Computed values

Task: estimate the r2SCAN+rVV10 result for NaV2O5 [Cmcm] (remark: doubtful: it includes the strain energy of another functional's geometry).
Answer: E_form -2.54 eV/atom

Task: estimate the GGA-PBEsol result for S5SbTa [Cmcm].
Answer: E_form -0.04 eV/atom

Q: What does GGA-PBEsol give for CoMnPd [I4mm]?
A: The E_form is 0.08 eV/atom.

Q: What does PET-OMAD-S (machine-learned potential) give for CaPb3S2Se2 [R-3m]?
A: The E_form is -0.91 eV/atom.

Task: estimate the GGA-PBEsol result for InO3Sc [R3c].
Answer: E_form -2.62 eV/atom

Q: What does GGA-PBE give for Sr2SnTiO6 [I4/m]?
A: The E_form is -2.61 eV/atom.

Task: estimate the GGA-PBEsol result for SSeTi [P3m1] (remark: doubtful: it includes the strain energy of another functional's geometry).
Answer: E_form -1.30 eV/atom

Task: estimate the GGA-PBEsol result for In2AlSbAs2 [Imm2].
Answer: E_form -0.20 eV/atom

Task: estimate the GGA-PBEsol result for O6Sr2TiZr [P4/mmm] (remark: doubtful: it includes the strain energy of another functional's geometry).
Answer: E_form -3.26 eV/atom

Q: What does r²SCAN give for BiNaO6Sn2 [P4mm]?
A: The E_form is -1.67 eV/atom.

Q: What does GGA-PBEsol give for barium disilicide [P6/mmm]?
A: The E_form is -0.40 eV/atom.
In experiments on BaSi2 (Pnma), the formation enthalpy is -36.6 kcal/mol, or -0.529 eV/atom (298 K).

Task: estimate the WC result for ZnSiTe3 [R3c].
Answer: E_form 0.02 eV/atom

Task: estimate the vdW-DF-cx result for NbRu4Ti [F-43m] (remark: doubtful: it includes the strain energy of another functional's geometry).
Answer: E_form -0.06 eV/atom

Task: estimate the SevenNet-0 (machine-learned potential) result for MgZr3 [Pm-3n].
Answer: E_form 0.05 eV/atom

Task: estimate the PET-OMAD-S (machine-learned potential) result for NaS4Sb2Tl [C2/m].
Answer: E_form -0.51 eV/atom

Q: What does SevenNet-0+D3(BJ) (machine-learned potential) give for GeO8Si3 [P312] (P312 order with 50% unlike pairs)?
A: The E_form is -2.53 eV/atom.

Task: estimate the LDA result for Li2NbO6Ta [R-3].
Answer: E_form -3.00 eV/atom

Q: What does LDA give for Al2AsGa2Sb3 [Pm] (remark: doubtful: it includes the strain energy of another functional's geometry)?
A: The E_form is -0.17 eV/atom.

Task: estimate the PET-OMAD-S (machine-learned potential) result for Al3As2P [P3m1].
Answer: E_form -0.47 eV/atom

Task: estimate the PET-OMat-S (machine-learned potential) result for InPdSn4Y2 [P4/mmm].
Answer: E_form -0.56 eV/atom

Q: What does GGA-PBE give for CdCu4Se8Si2Zn [Pm] (remark: doubtful: it includes the strain energy of another functional's geometry)?
A: The E_form is -0.38 eV/atom.

Task: estimate the GGA-PBE result for AgF6Na5 [P2/m].
Answer: E_form -2.40 eV/atom

Task: estimate the LAK result for GePd2Si [C222] (remark: doubtful: it includes the strain energy of another functional's geometry).
Answer: E_form -0.02 eV/atom

Task: estimate the r2SCAN+SOC result for Hg2SSe [Amm2] (remark: doubtful: it includes the strain energy of another functional's geometry).
Answer: E_form 0.00 eV/atom